Calculated properties

crystal & case & functional & remark & result \\
\hline
SiH3N(CH3)2 adsorbed on Ru/Si-terminated CsCl-type RuSi(110) precovered with 12.3 O per nm² & 0.97 nm² cell & optB88-vdW//rev-vdW-DF2 & the same calculation in rev-vdW-DF2 missed its lab check on clean surfaces; the surface itself rearranges; the layer rearranges into a lower form than its reference; an adsorbed state may be short-lived; it may split as it lands; the search may have missed a lower arrangement of the layer; may include a further rebuilding of the surface & adsorption energy (negative if bound) -0.60 eV \\
Si₂Cl₆ on hydroxylated bixbyite In₂O₃(111) with 3.4 bridging OH per nm² & coverage 0.56 per nm², intact & ωB97M-V//r2SCAN+rVV10 & not checked against measurements; at best metastable, as a reacted form is lower in r2SCAN+rVV10; a bond of the surface opens & adsorption energy (negative if bound) -2.06 eV \\
CH₃CH₂OH on I/Mo(110) at an I precoverage of 5.3 atoms/nm² & 1.12 nm² cell & rev-vdW-DF2 & this method missed its lab check on clean surfaces; the layer rearranges into a higher form than its reference, and a lower one may exist & adsorption energy (negative if bound) -0.80 eV; change in adsorption energy from the clean surface (positive if weaker) 0.12 eV \\
CH₃ on CoSi(100) with mixed Co/Si termination and an iPr-amd precoverage of 1.3 per nm² & 1.56 nm² cell, iPr-amd: N,N'-diisopropylacetamidinate & RPBE//rev-vdW-DF2 & the same calculation in rev-vdW-DF2 missed its lab check on clean surfaces & adsorption energy (negative if bound) -1.47 eV \\
SiHCl₃ adsorbed on Si-terminated NbSi₂(10-12) precovered with 16.3 F per nm² & 1.53 nm² cell & rev-vdW-DF2 & this method missed its lab check on clean surfaces; the surface itself rearranges; the layer has a lower arrangement that the search missed; may include a further rebuilding of the surface & adsorption energy (negative if bound) -0.29 eV \\
ZrCl4 adsorbed on 4H-SiC(000-1), with one H on each top C atom & coverage 1.02 per nm², intact & r2SCAN+rVV10 & not checked against measurements & adsorption energy (negative if bound) -0.39 eV \\
MeOH adsorbed on chlorinated α-Al2O3(0001), with 5.1 terminal Cl and 5.1 bridging OH per nm² & coverage 0.73 per nm², intact & r2SCAN+rVV10 & not checked against measurements & adsorption energy (negative if bound) -1.01 eV \\
SiCl₃CH₂CHCH₂* on NiSi(010) (Ni/Si termination, cell with b < a < c) & - & optB88-vdW//rev-vdW-DF2 & the same calculation in rev-vdW-DF2 missed its lab check & adsorption energy (negative if bound) -2.11 eV; formation energy (against CH4(g), SiH4(g), HCl(g) and H2(g)) -1.80 eV \\